Computed values

a-Si3N4 slab terminated by NH2 (4.3 nm⁻²) and NH (4.3 nm⁻²), reaction N-H* + Ru(EtCp)(dmpd) → N-Ru(EtCp)* + Hdmpd (Ru(EtCp)(dmpd) = (2,4-dimethylpentadienyl)(ethylcyclopentadienyl)ruthenium) at a full inhibitor layer of acetic acid (bound by AcOH + NH2* → C2H3O2* + NH3; 4.3 per nm²), cell footprint 1.16 nm², gas pressure set to 10 Pa by transition-state theory on rev-vdW-DF2//r2SCAN+rVV10 (remark: not checked against measurements; from a constrained structure, not a true saddle; its edge-sharing tetrahedra may be unusually reactive; one patch of a glass that a learned potential made; the slab has a lower form; with estimated vibrations) → log10 of the net rate per site in s⁻¹ at 150 °C, ignoring competing reactions -27.9, log10 of the net rate per site in s⁻¹ at 250 °C, ignoring competing reactions -22.7, log10 of the net rate per site in s⁻¹ at 350 °C, ignoring competing reactions -19.2
clean W(110), reaction Ru(tmm)(CO)3 → C7H5O3Ru* + H* (by C-H scission; Ru(tmm)(CO)3 = tricarbonyl(trimethylenemethane)ruthenium) at a full inhibitor layer of 3-hexyne (bound by hexyne → C6H9* + ½ H2; 3.4 per nm²), cell footprint 1.48 nm², gas pressure set to 10 Pa by transition-state theory on r2SCAN+rVV10 (remark: not checked against measurements; assumes that the H is carried off; the top may be a constrained point on the way into the layer; with estimated vibrations) → log10 of the net rate per site in s⁻¹ at 150 °C, ignoring competing reactions -32.9, log10 of the net rate per site in s⁻¹ at 250 °C, ignoring competing reactions -27.3, log10 of the net rate per site in s⁻¹ at 350 °C, ignoring competing reactions -23.4
amorphous SiO2 with 4.1 OH per 100 Å² of surface, reaction O-H* + Ru(chd)(CO)3 → O-Ru(CO)3(chd·H)* (Ru(chd)(CO)3 = tricarbonyl(1,3-cyclohexadiene)ruthenium) at a full inhibitor layer of acetic acid (bound by AcOH + OH* → C2H3O2* + H2O; 3.4 per nm²), less one molecule per cell,, cell footprint 1.45 nm², gas pressure set to 10 Pa by transition-state theory on ωB97M-V//r2SCAN+rVV10 (remark: not checked against measurements; an unconfirmed saddle; one patch of a glass that a learned potential made; the product can fall back, so it assumes a further step that takes 1 s; the slab has a lower form; with estimated vibrations) → log10 of the net rate per site in s⁻¹ at 150 °C, ignoring competing reactions -16.0, log10 of the net rate per site in s⁻¹ at 250 °C, ignoring competing reactions -15.9, log10 of the net rate per site in s⁻¹ at 350 °C, ignoring competing reactions -15.8
amorphous MoO3 with 4.1 OH per nm² (a model of molybdenum's native oxide), reaction O-[C3H9Si]* + HfCl4 → O-HfCl3* + [C3H9Si]Cl at a full inhibitor layer of (dimethylamino)trimethylsilane (bound by SiMe3(NMe2) + H* → SiC3H9* + C2H7N; 2.7 per nm²), 1.46 nm² cell, gas at 10 Pa by transition-state theory on r2SCAN+rVV10 (remark: not checked against measurements; an unconfirmed saddle; one patch of a glass that a learned potential made; with estimated vibrations) → log10 of the net rate per site in s⁻¹ at 150 °C, ignoring competing reactions -7.0, log10 of the net rate per site in s⁻¹ at 250 °C, ignoring competing reactions -5.8, log10 of the net rate per site in s⁻¹ at 350 °C, ignoring competing reactions -5.0
buckled-dimer p(2×2) phase of the clean (100) face of silicon, reaction Si2H6 → SiH3* + SiH3*, cell footprint 1.18 nm², gas pressure set to 10 Pa by transition-state theory on optB88-vdW//r2SCAN+rVV10 (remark: r2SCAN+rVV10 missed its lab check on sticking probabilities; a lower path may exist; an approximate top, which may be no true saddle) → log10 of the net rate per site in s⁻¹ at 150 °C, ignoring competing reactions -0.1, log10 of the net rate per site in s⁻¹ at 250 °C, ignoring competing reactions 0.1, log10 of the net rate per site in s⁻¹ at 350 °C, ignoring competing reactions 0.3, log10 of the net rate per site in s⁻¹ at 450 °C, ignoring competing reactions 0.5
amorphous Al2O3 with 7.2 OH per nm², reaction O-H* + MoOF4 → O-MoOF3* + HF at a full inhibitor layer of acetic acid (bound by AcOH + OH* → C2H3O2* + H2O; 5.4 per nm²), less one molecule per cell,, 1.11 nm² cell, gas at 10 Pa by transition-state theory on optB88-vdW//r2SCAN+rVV10 (remark: not checked against measurements; one patch of a glass that a learned potential made; the reference layer relaxed to a lower form; the slab has a lower form; with estimated vibrations) → log10 of the net rate per site in s⁻¹ at 250 °C, ignoring competing reactions -6.2, log10 of the net rate per site in s⁻¹ at 400 °C, ignoring competing reactions -5.0, log10 of the net rate per site in s⁻¹ at 550 °C, ignoring competing reactions -4.2
amorphous HfO2 with 6.7 OH per 100 Å² of surface, reaction [C2H5S]* + HfCl4 → Cl* + [C2H5S]HfCl3 at a full inhibitor layer of ethanethiol (bound by EtSH + OH* → C2H5S* + H2O; 3.3 per nm²), cell footprint 1.19 nm², gas pressure set to 10 Pa by transition-state theory on HSE06-D3(BJ)//r2SCAN+rVV10 (remark: not checked against measurements; from a constrained structure, not a true saddle; in the adsorbed product the ligand only bridges to the surface; one patch of a glass that a learned potential made; the constraint may raise the top; the products lie above the transition state; with estimated vibrations) → log10 of the net rate per site in s⁻¹ at 150 °C, ignoring competing reactions -1.5, log10 of the net rate per site in s⁻¹ at 250 °C, ignoring competing reactions 2.6, log10 of the net rate per site in s⁻¹ at 350 °C, ignoring competing reactions 3.8
clean Cu(111), reaction CoCp2 → Co(C5H5)* + C5H5* (CoCp2 = bis(cyclopentadienyl)cobalt) at a full inhibitor layer of butanethiol (bound by BuSH → C4H9S* + ½ H2; 6.1 per nm²), less one molecule per cell,, cell footprint 1.48 nm², gas pressure set to 10 Pa by transition-state theory on r2SCAN+rVV10 (remark: not checked against measurements; a surface atom is drawn up, over an unknown barrier; from a constrained structure, not a true saddle; the final products' energy is unknown; with estimated vibrations) → log10 of the net rate per site in s⁻¹ at 150 °C, ignoring competing reactions -38.4, log10 of the net rate per site in s⁻¹ at 250 °C, ignoring competing reactions -31.0, log10 of the net rate per site in s⁻¹ at 350 °C, ignoring competing reactions -26.0
clean Ru(0001), reaction RuO4 → RuO4* (between the inhibitors) at a full inhibitor layer of butanal (bound by butanal → C4H7O* + ½ H2; 3.8 per nm²), cell footprint 1.57 nm², gas pressure set to 10 Pa by transition-state theory on rev-vdW-DF2//r2SCAN+rVV10 (remark: not checked against measurements; from a constrained structure, not a true saddle; the adsorbed precursor is ionized, so this holds only at about one per cell; the inhibitors move aside, over an unknown barrier; the top may be a constrained point on the way into the layer; with estimated vibrations) → log10 of the net rate per site in s⁻¹ at 150 °C, ignoring competing reactions 2.1, log10 of the net rate per site in s⁻¹ at 250 °C, ignoring competing reactions 1.9, log10 of the net rate per site in s⁻¹ at 350 °C, ignoring competing reactions 1.7
amorphous Ta2O5 with 4.7 OH per 100 Å² of surface, reaction O-[C4H12NSi]* + Hf(NMe2)4 → O-Hf(NMe2)3* + [C4H12NSi]NMe2 (Hf(NMe2)4 = tetrakis(dimethylamido)hafnium) at a full inhibitor layer of bis(dimethylamino)dimethylsilane (bound by SiMe2(NMe2)2 + H* → SiC4H12N* + C2H7N; 3.1 per nm²), less one molecule per cell,, cell footprint 1.27 nm², gas pressure set to 10 Pa by transition-state theory on rev-vdW-DF2//r2SCAN+rVV10 (remark: not checked against measurements; from a constrained structure, not a true saddle; one patch of a glass that a learned potential made; other bonds change too; the slab has a lower form; the true top may be higher; with estimated vibrations) → log10 of the net rate per site in s⁻¹ at 150 °C, ignoring competing reactions -18.8, log10 of the net rate per site in s⁻¹ at 250 °C, ignoring competing reactions -16.5, log10 of the net rate per site in s⁻¹ at 350 °C, ignoring competing reactions -14.9
clean Mo(110), reaction Hf(NMe2)4 → C8H23HfN4* + H* (by C-H scission; Hf(NMe2)4 = tetrakis(dimethylamido)hafnium) at a full inhibitor layer of pyridine (bound by pyridine → C5H4N* + ½ H2; 4.6 per nm²), less one molecule per cell,, cell footprint 1.54 nm², gas pressure set to 10 Pa by transition-state theory on r2SCAN+rVV10 (remark: not checked against measurements; assumes that the H is carried off; with estimated vibrations) → log10 of the net rate per site in s⁻¹ at 150 °C, ignoring competing reactions -7.8, log10 of the net rate per site in s⁻¹ at 250 °C, ignoring competing reactions -7.5, log10 of the net rate per site in s⁻¹ at 350 °C, ignoring competing reactions -7.2
amorphous TiO2 with 4.1 OH per nm², reaction O-H* + MoO2Cl2 → O-MoO2Cl* + HCl, 1.46 nm² cell, gas at 10 Pa by transition-state theory on r2SCAN+rVV10 (remark: this method missed its lab check on sticking probabilities; a higher saddle may lie on the way; one patch of a glass that a learned potential made) → log10 of the net rate per site in s⁻¹ at 150 °C, ignoring competing reactions 4.3, log10 of the net rate per site in s⁻¹ at 250 °C, ignoring competing reactions 4.2, log10 of the net rate per site in s⁻¹ at 350 °C, ignoring competing reactions 4.2, log10 of the net rate per site in s⁻¹ at 450 °C, ignoring competing reactions 4.1